First-principles data

VMnGa8 (No. 221) by r²SCAN -> E_f -0.2 eV atom⁻¹
In2TiO5 (No. 62) by DD-r2SCANH with spin-orbit coupling -> theoretical band gap E_g 4.4 eV
CdTa2O6 (No. 60), face: (1 1 0) by r²SCAN -> ΔG(OH* → O*) 2.78 eV, free energy of adsorption ΔG_ads of OH 1.37 eV
L12 ScPt3 by r2SCAN+rVV10 -> ρ 16.82 g/cc, cohesion energy 6.76 eV atom⁻¹, Fermi-level density of states 0.716 per eV per atom
beta′-MoO3, (010) slab by r2SCAN+U+rVV10 -> specific surface energy 0.5 J/m^2
Ca2In2S5 (No. 164) by a fit to the RPA's screening (on r2SCAN's bands) -> reciprocal screening length 1.23 Å⁻¹
ZrSiTe (No. 129) by r2SCAN+rVV10 -> E_f -0.9 eV atom⁻¹
Y3AlO6 (No. 148) by r2SCAN+rVV10 -> E_f -3.8 eV atom⁻¹
Zr4Ni2N (No. 227), (210) slab, spin polarization neglected by r²SCAN -> specific surface energy 2.2 J/m^2
AuGa5Te8 (No. 111) by r2SCAN+rVV10 -> hydrogenic donor ionization energy E_D 10.0 meV, donor Bohr radius 51.4 angstrom, total (electronic + ionic) dielectric constant ε_0 for screening of a point charge 14.0
NbGeSb (No. 129) by r²SCAN -> bulk modulus B 132 GPa
La3Ga4Ge4 (No. 10) by r2SCAN+rVV10 -> G 53 GPa, modulus of elasticity in tension 127 GPa
ZrCoBi (No. 216) by r2SCAN+rVV10 -> net magnetic moment μ 0.0 μB/atom
LiWO3 (No. 161), (11-26) slab by r²SCAN -> specific surface energy 1.3 J/m^2
InZr4N3 (No. 194) by GGA-PBEsol -> bulk modulus B 187 GPa
CaSbO3 (No. 146) by the study of doping limits (r2SCAN, against HSE06's band edges) -> n-type Fermi-level limit below E_C 2.58 eV, p-type pinning level E_pin − E_VBM 1.94 eV
InTa2Se4 (No. 44) by r2SCAN+rVV10 -> bulk modulus B 49 GPa
Bi2SeS2 (No. 166), (0001) slab by r2SCAN+D4 -> specific surface energy 0.1 J/m^2
Ca8Mn15SnSb16 (No. 8) by HSE -> theoretical band gap E_g 0.4 eV
Dy3Fe2Si3 (No. 63), (010) slab by r²SCAN -> specific surface energy 1.1 J/m^2
Cd3BeS4 (I-42m) by r²SCAN -> electron density-of-states effective mass 0.21 mₑ, DOS effective mass m_d* for holes 1.64 mₑ, minimum CB to CB+1 separation ΔE_min around the CBM 1.56 eV, m*_e along the lightest axis 0.21 mₑ, heaviest principal electron mass 0.23 mₑ, magnitude of the exchange splitting of the conduction band edge 0.00 eV
Sm2Mn12P7 (P-6) by r²SCAN -> G 75 GPa, modulus of elasticity in tension 175 GPa
Y6WO12 (No. 148) by derived from HSE06, and from the study of self-trapping (r2SCAN, with the carrier's self-interaction removed), with any spin-orbit correction -> theoretical band gap (including any spin-orbit correction) minus the self-trapped hole level depth 2.49 eV
ErAgTe2 (No. 113), (001) slab by r²SCAN -> *NH3 adsorption energy ΔE from r2SCAN -1.26 eV
PrNbO4 (No. 15) by HSE -> E_f -3.2 eV atom⁻¹
Sc11Ge10 (No. 139), (213) slab by r²SCAN -> vacuum work function 3.5 eV
ScGe3 (No. 63) by r²SCAN -> E_f -0.4 eV atom⁻¹
BiSc3S6 (No. 11) by HSE -> theoretical band gap E_g 2.4 eV
Fe5Co6Ga (No. 71) by OFR2 -> ρ 8.67 g/cc, Fermi-level density of states 0.45 per eV per atom
V2SiC (No. 194) by r²SCAN -> ρ 5.27 g/cc, formation energy with respect to competing phases 41 meV atom⁻¹, cohesion energy 5.98 eV atom⁻¹, Fermi-level density of states 0.47 per eV per atom
sulvanite Cu3NbTe4 (No. 215), temperature: 300 by Boltzmann equation in PET-MAD, on a structure that the potential relaxed and DFT didn't -> direction-averaged lattice thermal conductivity at 300 K from the phonon BTE with a machine-learning interatomic potential 6.22 W/m-K, largest eigenvalue of the κ_l tensor at 300 K (MLIP + BTE) 6.22 W/m-K, min. principal κ_L (300 K, BTE, MLIP) 6.22 W/m-K, highest-to-lowest directional ratio of lattice thermal conductivity κ_l at 300 K obtained by solving the BTE with a machine learning potential (MLP) 1.00, average isotopically pure lattice thermal conductivity at 300 K (BTE, machine-learning potential) 6.34 W/m-K, phonon ⟨Γ/ω⟩ at 300 K (MLIP, BTE) 1.15 %
Ca23GaSn4O32 (No. 8) by r2SCANh (remark: the magnetic order is undecided) -> net magnetic moment μ 0.0 μB/atom